Calculated properties

1. Ni at the Σ5 symmetric tilt grain boundary with [001] tilt axis and (210) GB plane in bcc Mo, solute on the roomiest Mo site, 0.89 nm² of boundary per solute atom: r2SCAN meta-GGA (remark: this method missed its lab check) E$_{seg}$ relative to a substitutional site in bulk Mo (negative if bound) -0.21 eV
2. SiO$_2$(101) surface (α-cristobalite) bearing 4.9 OH/nm² as single silanols, reaction O-HfI3* + H2O → O-HfI2(OH)* + HI (co-reactant's ligand exchange; following O-H* + HfI4 → O-HfI3* + HI; the grafted Hf is bonded to one O and one OH of the surface), cell cross-section 1.63 nm² parallel to the surface: transition-state theory on RPBE//r2SCAN+rVV10 (remark: r2SCAN+rVV10 missed its lab check on barriers; the products lie above the transition state) log10 of the surface reaction rate constant in s⁻¹, starting from the adsorbed state, at 400 °C 7.2
3. Mn substituting for Al at the coincidence interface of Al3Sc(111) with O-terminated α-quartz SiO2(0001), substituting for Al 1.5 Å from the interface plane, one solute atom per 0.87 nm², matched at 3:4 surface cells, rotated by 30°, SiO2 strained by 1.7% and 1.7%: r2SCAN meta-GGA (remark: not checked against measurements; an idealized interface, with no sites tried inside the SiO2; the partner has distorted; a lower structure may exist; the solute relaxes over 1 Å off that site) ΔE$_{seg}$ from a substitutional site in bulk Al$_3$Sc (negative = attractive) -0.15 eV
4. aqueous-phase scission of the silicon–germanium bond in Si(OH)$_3$-GeH$_3$ (a molecular model for SiGe) by the F⁻ ion, 3 additional explicit water molecules, 1 M etchant, associative mechanism: r2SCAN-D4/SMD//B3LYP-D4 (remark: this method missed its lab check) ΔG of the reactant complex vs. separated reactants (25 °C) 6.0 kJ mol⁻¹, Gibbs free energy of the first transition state (Si-F bond formation) relative to the separated reactants at 25 °C 30.6 kJ mol⁻¹, ΔG of the first intermediate (adduct) vs. separated reactants at 25 °C 25.9 kJ mol⁻¹, ΔG(isolated reactants → transition state 2) for cleavage of the Si–Ge bond at 25 °C 27.3 kJ mol⁻¹, Gibbs free energy change at 25 °C from the separated reactants to the second intermediate, with the bond broken and a new group bonded to the central atom -7.7 kJ mol⁻¹, ΔG‡ for H transfer via TS3 measured from the separated reactants at 25 °C -2.9 kJ mol⁻¹
5. amorphous indium-zinc oxide (1:5 In:Zn), In atom (bonded to 5 O; 3.76 Å from the defect) at an O vacancy holding one H (charge -1; as H on metal; the missing O was bonded to 4 Zn; nearest metals Zn at 1.8 Å, Zn at 1.9 Å, Zn at 2.4 Å, Zn at 2.6 Å and Zn at 3.2 Å): r2SCAN meta-GGA (remark: such values missed their lab check, which had only other elements; a learned potential made the glass; it may ionize in a larger cell; metals trap two of the electrons, and in HSE06 such forms are almost never as stable as charge +1) ¹¹⁵In quadrupolar coupling constant C_Q -109 MHz, quadrupolar asymmetry parameter η$_Q$ 0.38
6. the gas-phase ion-pair formation e⁻ + ZrCl2(OEt) → ZrCl(OEt)⁺ + Cl⁻ + e⁻: B2GP-PLYP-D3(BJ)//ωB97X-D3(BJ) (remark: not checked against measurements) thermochemical threshold at 0 K 8.23 eV
7. near-interfacial H_i defect in an a-Al$_2$O$_3$/a-SiO$_2$ stack, amorphous SiO$_2$ layer, 3.6 Å away from interface 2, bonded to 1 oxygen when the charge is +1 and to 1 silicon when it is -1: HSE06 hybrid DFT (remark: one site in one model; a metastable level; a lower state of another sort isn't counted; this method missed its lab check) Fermi level above the amorphous SiO$_2$ VBM at which charge states 0 and -1 have equal formation energy 3.75 eV, separation between the amorphous SiO$_2$ conduction-band edge and the 0/-1 trap level, E$_C$ − E$_t$ 3.72 eV
8. diamond-cubic germanium, substitutional Y atom, chemical potentials referenced to the elemental phases: r2SCAN with HSE06 band edges (remark: an unsure finite-size correction; not checked against measurements) ΔH$_f$ (E$_F$ = E$_{VBM}$ + E$_g$/2) 1.21 eV, thermodynamically stable charge state at E$_F$ = E$_{VBM}$ + E$_g$/2 -1 e